Computed values

formula	symmetry	method	mixing energy relative to NbC and TaC in the Fm-3m structure [meV/atom]
TaNbC2	P4/mmm, no. 123	PET-OMAD-S (machine-learned potential)	-4.245